First-principles data

formula & space group & system & theory & result \\
\hline
Pb3C2Ge & P3m1, #156 & uniaxial strain ∥ [0001]: +4.5%, transverse dimensions constant & DFT-PBEsol & density of states within about 0.2 eV of the Fermi level 0.297 states/eV per atom; energy relative to the unstrained cell 12.63 meV/atom; uniaxial stress, positive in tension 3.907 GPa \\
MgLa2O4 & I4/mmm & - & r2SCAN+rVV10 & hole mass (harmonic mean over directions) 1.794 m_e \\
ordered Ge0.25Si0.75O2 & C2/m, #12 & (100) in-plane biaxial strain of +2% & revPBE & calculated smallest direct gap 3.595 eV \\
Ga3Al3AsP5 & P1 & +1.5% shear strain between [100] and [001] & HSE06@PBE & calculated band gap 2.2 eV \\